DFT results

calcium platinum palladium germanide Ca2Pt3PdGe4 [C222], bismuth replacing germanium (BiGe) (site 2 of 3), substitution level 1/12 / r2SCAN / substitution energy E_sub: 1.19 eV